Zr2Al2O7 in non-crystalline form, reaction Al-O + HF → Al-F + H-O of one molecule with one Al-O bond, at one 1.74 Å bond chosen for a low-energy saddle point, where the Al under attack has 4 O neighbours and the leaving O has 2 Al and 1 Zr, its other bonds lying at 115° and 129° to this one by r²SCAN on r²SCAN+rVV10 geometries (remark: the same calculation in r2SCAN+rVV10 missed its lab check on reaction energies; a learned potential made the glass; other bonds change too; the search is unsure in glasses with a metal; the molecule splits at another bond first; the attacked bond doesn't fully break) → energy of the product minus that of the free molecule plus the empty glass -0.75 eV
gaseous Zn(OSiH3), name: (siloxo)zinc by binary-encounter-Bethe (BEB) theory on Hartree-Fock orbitals with an ωB97M-V threshold (remark: not checked against measurements) → Maxwell-averaged electron ionisation rate coefficient ⟨σv⟩ at Te = 2 eV 2.5e-16 m³/s, Maxwell-averaged electron ionisation rate coefficient ⟨σv⟩ at Te = 3 eV 1.9e-15 m³/s, Maxwell-averaged electron ionisation rate coefficient ⟨σv⟩ at Te = 5 eV 1.2e-14 m³/s, Maxwell-averaged electron ionisation rate coefficient ⟨σv⟩ at Te = 10 eV 5.8e-14 m³/s
cleavage of the Ge–O bond by H3PO4 in water for the Ge(OH)2F-OGe(OH)3 cluster model of GeO2, 3 additional explicit water molecules, 1 M etchant, associative mechanism by PBE0-D3(BJ)/SMD//B3LYP-D4 (remark: this method missed its lab check) → G_rel of the reactant complex (RC) at 25 °C, with the infinitely separated reactants set to zero -7.7 kJ mol⁻¹, ΔG of TS1 for Ge-O bond formation at 25 °C with respect to the separate reactants 3.4 kJ mol⁻¹, Gibbs free energy of the first intermediate (adduct) relative to the separated reactants at 25 °C -13.6 kJ mol⁻¹, ΔG of TS2 vs. separated reactants (H transfer, 25 °C) 8.2 kJ mol⁻¹, free energy of intermediate 2 (an adduct) with respect to the isolated reactants at 25 °C 2.5 kJ mol⁻¹, ΔG(TS3, Ge–O cleavage) vs. separated reactants at 25 °C 27.9 kJ mol⁻¹
splitting of SiCl2OCH(CH3)2* into CH3CH(CH3)O* and SiCl2* on the C54-TiSi2(111) surface with silicon as the outermost layer by r²SCAN+rVV10//rev-vdW-DF2 (remark: the same calculation in rev-vdW-DF2 missed its lab check) → transition-state energy relative to the adsorbed reactant 0.71 eV
vacuum-separated ZrO2 (010) slab containing 6 cation layers and constructed from the monoclinic structure (space group P21/c), equilibrium in-plane lattice, per-area values based on the as-cut area, adsorbate-free by HSE06 on r²SCAN+rVV10 geometries (remark: this method missed its lab check; the k-mesh can miss a band edge) → ionisation potential from the bulk valence band maximum averaged over the two faces 8.80 eV
Ge (Fd-3m) with In on 3.12% of the Ge sites (1.4×10²¹ cm⁻³), periodic array of neutral dopants, at the undoped r2SCAN lattice, no spin-orbit coupling, conduction band edge taken at L by HSE06 on r²SCAN geometries (remark: not checked against measurements) → VBM shift upon doping, with host-core alignment 0.215 eV, retained spectral weight at the valence band maximum (VBM) 92 %, proportion of the VBM wavefunction residing on In 5.4 %, host-core-aligned shift of the conduction band minimum (CBM) with doping 0.100 eV, spectral weight retained by the conduction band edge 91 %, In contribution to the conduction band minimum 1.5 %
orthorhombic antipolar ZrO2 (space group No. 61, Pbca) containing magnesium on 3.12% of its cation sites and charge-balancing oxygen vacancies on 1.56% of its O sites, epitaxially strained to the (001) plane of the polar phase at -3% biaxial strain, in its own lowest-energy orientation, single Zr31MgO63 SQS by HSE06 on r²SCAN+rVV10 geometries (remark: not checked against measurements) → ΔE_HOMO relative to the polar Pca2_1 film, aligned at the anions -0.18 eV, conduction band minimum relative to that of the polar Pca21 film (aligned at the anions) -0.09 eV
isolated Mg⁰–Xe⁰ atom pair, lowest potential curve found, separated-atom asymptote set to zero by scalar-relativistic ωB97M-V (remark: not checked against measurements) → pair interaction energy at an interatomic distance of 0.5 Å 1236.3 eV, pair interaction energy at an interatomic distance of 0.6 Å 736.0 eV, pair interaction energy at an interatomic distance of 0.7 Å 457.5 eV, pair interaction energy at an interatomic distance of 0.8 Å 285.3 eV, pair interaction energy at an interatomic distance of 0.9 Å 182.8 eV, pair interaction energy at an interatomic distance of 1 Å 122.1 eV
gas-phase reaction TaCl2(NH2)3 → TaCl(NH2)3 + Cl by ωB97M(2)//PBE0-D3(BJ) → ΔH_diss(298 K) of the bond 417.6 kJ mol⁻¹
NiAl (nickel monoaluminide) in Pm-3m, [010]-oriented step edge on the aluminum-terminated (100) face, unreconstructed, one layer high, from the vicinal (501) surface with terraces 14.3 Å wide, second lowest-energy edge termination in PBEsol at midway chemical potentials, whose least coordinated atom is Al with 6 neighbours, with 0.5 more Al atoms per period than the crystal and its terraces would have, mean over the Al atoms with 9 neighbours within 2.98 Å by DFT-PBEsol → displacement u⊥ from the bulk lattice site (normal to the vicinal plane, positive outwards) 0.01 angstrom, mean signed deviation of bond lengths from their bulk values 0.5 %
non-crystalline In–Ga–Zn oxide with [In]:[Ga]:[Zn] = 1:1:4, Ga atom (with a share of the trapped electrons; neighbours O at 1.88, 1.90 and 1.92 Å; nearest metal In at 2.58 Å; 1.55 Å from the defect) at an O vacancy holding one H (charge -1; as H on metal; the missing O was bonded to 1 In and 3 Zn; nearest metals Ga at 1.5 Å, In at 1.8 Å, Zn at 2.5 Å, Zn at 2.6 Å and Zn at 3.3 Å) by HSE06 on r²SCAN geometries (remark: such values missed their lab check; a learned potential made the glass; metals trap two of the electrons, and in HSE06 such forms are almost never as stable as charge +1) → gallium-71 quadrupolar coupling C_Q -22.7 MHz, electric field gradient asymmetry parameter 0.72
gas-phase reaction ZrCl3Br → ZrCl3 + Br by a collision-limit estimate on r²SCAN-D4//PBE0-D3(BJ) (remark: not checked against measurements) → upper bound on log10(k∞/s⁻¹) at 200 °C -29.1, upper bound on log10(k∞/s⁻¹) at 300 °C -21.1, upper bound on log10(k∞/s⁻¹) at 400 °C -15.6
amorphous InGaZnO4 (cooled at 270 K/ps), O atom (neighbours Zn at 1.91 Å (which has 4 O), Ga at 1.97 Å (5 O), In at 2.10 Å (5 O); 3.74 Å from the defect) at an O vacancy holding one H (charge -1; as H on metal; the missing O was bonded to 2 In and 2 Ga; nearest metals Ga at 2.1 Å, In at 2.4 Å, Ga at 2.4 Å, In at 2.8 Å and In at 3.2 Å) by LAK ΔSCF on r²SCAN geometries (remark: not checked against measurements; a learned potential made the glass; it may ionize in a larger cell; metals trap two of the electrons, and in HSE06 such forms are almost never as stable as charge +1; includes a lasting rearrangement of the glass; without the cell's charged background, about 0.2 eV higher per unit of positive charge) → O 1s core-level binding energy shift relative to the O average in the defect-free film -0.61 eV
W monomer on bare InP(110), surface reactions not excluded by r²SCAN+rVV10 (remark: this method missed its lab check; it reacts with the surface, and a lower structure may well be missing) → binding energy relative to the free atom (positive = bound) 5.29 eV
gas-phase ion-pair formation e⁻ + PCl2(NHtBu) → PCl(NHtBu)⁺ + Cl⁻ + e⁻ by r²SCAN-D4//ωB97X-D3(BJ) (remark: not checked against measurements) → thermodynamic threshold energy at 0 K 6.47 eV
AlIr in Pm-3m, glide by [001] on the (100) slip plane by DFT-r2SCAN → magnitude of the slip displacement vector 2.994 angstrom
a stack of α-In2Se3-type Ga2Se3 (fourfold side down), α-In2Se3-type Ga2Se3 (fourfold side up) and α-In2Se3-type Ga2Se3 (fourfold side down) (bottom to top) in AbBcA BcAaB AbBcA stacking, sites lettered from the bottom, anions in capitals by rev-vdW-DF2 with spin-orbit coupling (remark: not checked against measurements) → proportion of the conduction-band-edge state localised in layer 2 from the bottom 42 %, proportion of the conduction-band-edge state localised in layer 3 from the bottom 33 %
O-covered Ir(111) (0.25 ML, fcc sites, 2×2), surface Ir atom (bonded to 9 Ir, and to S of the adsorbate; 1.1 Å below the adsorbate-free surface's top heavy atom) beside reacted SF4 (split into F2OS (with O from the slab, on Ir) and 2 × F (on Ir)), coverage 0.98 × 10¹⁴ cm⁻² by r²SCAN ΔSCF on r²SCAN+rVV10 geometries (remark: its lab check passed, but had no case like this; other products may be lower) → Ir 4f7/2 core-electron binding energy (CEBE) from EF on a scale anchored to one measured line 60.84 eV, binding energy offset of the iridium 4f7/2 photoemission peak from the substrate's own peak 0.03 eV, initial-state contribution to the Ir 4f7/2 core-level shift relative to the substrate peak -0.20 eV, ΔBE_final(Ir 4f7/2) vs. substrate peak 0.23 eV
α-AlF3(01-12) with one extra AlF3 formula unit, ligand transfer F* + GaCl3 → Cl* + GaFCl2, which hands Cl to the added Al atom (originally bonded to 5 F), 1.92 nm² surface cell by ωB97M-V//r²SCAN+rVV10 (remark: not checked against measurements) → pre-reaction adsorption energy, negative for a bound state -1.94 eV, ΔE_rxn (separated reactants → separated products) 0.65 eV, ΔE_rxn (separated reactants → adsorbed products, before desorption) -0.92 eV, desorption energy (E_des) of the gas-phase product 1.57 eV
HfO2:(Gd,Ta) in the polar Pca2₁ phase, on 3.12% and 3.12% of cation sites respectively, σ = 0, one Hf30GdTaO64 SQS supercell, coherent polarization reversal with polar/spacer layer exchange by DFT (LDA) (remark: not checked against measurements) → E_reversed − E_initial (dopants fixed in place) 0.1 meV per formula unit, Psp (half the switching charge along c) 56.5 μC/cm2
NiZr2As2 in P63/mmc, r2SCAN-relaxed structure by DFT-PBEsol → Sharvin conductance per unit area through the (0001) plane 0.166 ×10¹⁵ S/m², Sharvin conductance per unit area through the (10-10) plane 0.161 ×10¹⁵ S/m², Sharvin conductance per unit area through the (11-20) plane 0.159 ×10¹⁵ S/m², Sharvin conductance per unit area through the (10-11) plane 0.162 ×10¹⁵ S/m²
reaction TiOI⁺(g) → TiI⁺(g) + O(g) by ωB97M-V//ωB97X-D3(BJ) (remark: not checked against measurements; unsure, as CCSD(T) disagrees) → dissociation energy (T = 0 K) 5.64 eV
H atom transfer from adsorbed Ru(C2H5)F4 to the Al-terminated RuAl(100) surface, leaving Ru(C2H4)F4* by rev-vdW-DF2 (remark: this method puts whole depositions too far uphill) → ΔEr (each adsorbed species calculated separately) 0.00 eV
the reaction Al(CH3CH(CH2)CH3)2F* → Al(CH3CH(CH2)CH3)2* + F* on Al/Co-terminated CoAl(110) by rev-vdW-DF2 (remark: this method missed its lab check; only an estimate, as no saddle converged) → transition-state energy relative to the adsorbed reactant 0.61 eV, transition-state energy referenced to the vapour-phase reactant -1.39 eV
beta-gallium(III) oxide in C2/m, C at an interstitial site, spin state with total moment 1 μB for defect charge +1 and 0 μB for defect charge 0, metastable form of the defect at charge +1 by DFT-HSE06 (remark: one charge is never the lowest (negative U)) → (+1/0) donor level above the valence band 2.84 eV, donor ionization energy (+1/0) 1.36 eV
MoSe2-WSe2-MoSe2 sandwich structure with AbA-BaB-AbA stacking order, stacking written from the bottom layer up, anion sites capitalized, lattice mismatch fully accommodated by strain by rev-vdW-DF2 (remark: not checked against measurements) → energy of the valence band top measured from the vacuum level above -5.211 eV, conduction-band minimum (CBM) measured from the upper-surface vacuum level -4.186 eV
wurtzite GaN with 4.17% Zn on the cation sublattice and 4.17% O on the anion sublattice, cell and ions relaxed to zero stress, single Ga46Zn2N46O2 SQS cell by DFT (LDA) (remark: not checked against measurements) → electromechanical coupling factor kt² 1.8 %
clean Si(001)-(2×1) with one P substituted at the closest like top-layer site that is not bonded to the reaction site, reaction SiH4(g) → SiH3* + H* (dissociative adsorption) at the two atoms of one dimer (bare Si and bare Si), 2.36 nm² surface cell by transition-state theory on r²SCAN+rVV10 (remark: this method missed its lab check on barriers) → common logarithm of the rate constant in s⁻¹ for the adsorbed reactant to cross the barrier at 800 °C 11.0
the gas-phase dissociation Si(NH2) → Si + NH2 by r²SCAN-D4//ωB97X-D3(BJ) (remark: not checked against measurements) → 0 K bond dissociation energy 4.29 eV
methylated amorphous SiO2 (a model of SiOCH), with 2.8 Si-CH3 and 1.4 OH per nm², carrying the product of O-H* + Mo(NtBu)2(NMe2)2 → O-Mo(NtBu)2(NMe2)* + HNMe2, H2 adsorbed, 1.45 nm² supercell by rev-vdW-DF2//r²SCAN+rVV10 (remark: not checked against measurements; one patch of a glass that a learned potential made; the reference surface relaxed to a lower form; the slab may have a lower form) → ΔE_ads for the molecularly adsorbed state (negative = stable) -0.06 eV
CCCHCCHCC* dissociation into CCHCCHCC* and C* on Ru(10-15) by r²SCAN+rVV10//rev-vdW-DF2 (remark: the same calculation in rev-vdW-DF2 missed its lab check; the barrier may be too low, as DFT didn't follow the whole path) → transition-state energy relative to the adsorbed reactant 1.20 eV
non-crystalline In–Ga–Zn oxide with [In]:[Ga]:[Zn] = 10:1:1, In atom (bonded to 5 O and 1 H; to 6 O without the defect; 2.04 Å from the defect) at an O vacancy holding two H (charge +2; as one H on metal and a hydroxyl; the missing O was bonded to 3 In; nearest metals In at 1.8 Å, In at 2.3 Å, In at 2.3 Å, In at 3.2 Å and In at 3.6 Å) by DFT-r2SCAN (remark: such values missed their lab check, which had only other elements; a learned potential made the glass) → QCC C_Q for In-115 -162 MHz, electric field gradient asymmetry parameter 0.23